Calculated properties

1. clean surface of InGaZnO4 in the amorphous phase, surface Zn atom (bonded to 3 O, and to O of the adsorbate; 1.5 Å below the adsorbate-free surface's top heavy atom) beside intact adsorbed AlMe2(OiPr), coverage 0.86 per nm²: r2SCAN+rVV10 (remark: one small patch, and a learned potential made the glass) minimum Zn–O bond length 1.91 Å, length of the longest zinc–oxygen bond 2.09 Å, zinc–oxygen bond distance to the adsorbate 1.96 Å